Computed values

compound & symmetry & functional & theoretical E$_{gap}$ [eV] & observed \\
\hline
SnSb$_{12}$O$_{20}$ & I23 & hybrid DFT (HSE06) & 3.13 & - \\
GaGeO$_{3}$ & P$\bar{3}$1m & HSEsol & 4.06 & - \\
Sc$_{24}$In$_{7}$SbS$_{48}$ & R3 & r²SCANh & 1.85 & - \\
K3SiTe3 & C2/m & hybrid DFT (HSE06) & 2.60 & - \\
Tl$_{2}$Ca$_{3}$Cl$_{8}$ & R$\bar{3}$m & hybrid DFT (HSE06) & 5.69 & - \\
Rb$_{3}$YF$_{6}$ & Fm$\bar{3}$m & hybrid DFT (HSE06) & 7.91 & - \\
TlBi11In20Se48 & F222 & HSEsol & 1.30 & - \\
LuScN2 & R-3m & hybrid DFT (HSE06) & 0.84 & - \\
CdI2-type GeTe$_{2}$ & - & hybrid DFT (HSE06) & 0.00 & GeTe2 (phase not stated): optical gap 0.7 eV (film, crystallised by annealing at 200 C, 100 nm thick, Tauc plot) \\
Gd$_{7}$Ti$_{8}$O$_{26}$ & P1 & r²SCAN+U & 1.32 & - \\
Sc$_{24}$In$_{7}$GaS$_{48}$ & R3 & r²SCANh & 2.27 & - \\
AgCuZnSiTe$_{4}$ & I$\bar{4}$ & r²SCAN+rVV10 & 0.45 & - \\